Simulation summary

At the DFT-r2SCAN level, Ca35PdN12Te18 (P1) shows a density of 4.04 g/cm³, an energy above competing phases of 33 meV/atom and a cohesive energy of 4.15 eV/atom.
According to r2SCAN+rVV10, CaGeSe2 (R-3m) has a density of 4.64 g/cm³, an energy above competing phases of 110 meV/atom and a cohesive energy of 4.10 eV/atom.
At the DFT-r2SCAN level, Sc3MgIn4 (I4/mmm) shows a density of 5.80 g/cm³, an energy above competing phases of 23 meV/atom, a cohesive energy of 3.40 eV/atom and a states at Fermi level of 0.47 per eV per atom.
At the DFT-r2SCAN level, NbMo2Tc (Pmmm) (no spin) shows a density of 10.05 g/cm³, a cohesive energy of 6.13 eV/atom and a states at Fermi level of 0.405 per eV per atom.
At the DFT-r2SCAN level, Co6Si2B (P-62m) shows a density of 7.73 g/cm³, an energy above competing phases of 44 meV/atom, a cohesive energy of 5.11 eV/atom and a states at Fermi level of 0.49 per eV per atom.
At the r2SCAN+rVV10 level, Lu4AsS3 (I4/mmm) shows a density of 9.05 g/cm³, an energy above competing phases of 0 meV/atom, a cohesive energy of 5.87 eV/atom and a states at Fermi level of 0.35 per eV per atom.
According to DFT-r2SCAN, Zr2VRe3 (P63/mmc) has a density of 12.80 g/cm³, an energy above competing phases of -21 meV/atom, a cohesive energy of 6.79 eV/atom and a states at Fermi level of 0.72 per eV per atom.
According to r2SCAN+rVV10, CaHg2Bi (I4/mmm) has a density of 10.33 g/cm³, an energy above competing phases of 11 meV/atom, a cohesive energy of 2.03 eV/atom and a states at Fermi level of 0.26 per eV per atom.